First-principles data

r²SCANh run on ZnBe2N2 in P-4m2 finished: theoretical smallest valence-to-conduction band separation at the same k-point = 4.21 eV, calculated density = 4.43 g/cm3
PBEsol+DMFT at 600 K with a fixed double counting, paramagnetic run on ZnCo3N in Pm-3m, cubic, double counting: fixed, kelvin: 600 finished: charge gap of the paramagnetic DMFT solution = 0.0 eV, DMFT mass enhancement = 2.2, γ_DMFT per f.u. = 39.4 mJ/(mol K²), maximum persistent local moment μ_loc (one Cartesian component, paramagnetic DMFT) = 0.6 μB, highest DMFT-calculated instantaneous local moment along the quantization axis = 1.51 μB